Formula  Space group  System  Functional  Remark  Axial ⁹¹Zr hyperfine coupling b (A∥ = a + 2b) [MHz]
monoclinic ZrO2  P21/c  Sc on Zr's site next to Ta on Zr's site, charge -1, spin 1/2, about C1 symmetry, nucleus: Zr with 7 O at 2.05 to 2.28 Å, 3.45 Å from the atom with the most spin  HSE06  hardly checked against measurements for such a metal; the isotropic part lacks core polarization  0.57
m-HfO₂  -  Zr–N defect pair (Zr_{Hf}–Nᵢ), charge +2, spin 1/2, about C1 symmetry, nucleus: Zr with 7 O at 2.07 to 2.29 Å and 1 N at 2.40 Å, part of the defect, 2.4 Å from the atom with the most spin  PBEsol on HSE06 geometries  the isotropic part lacks core polarization  0.41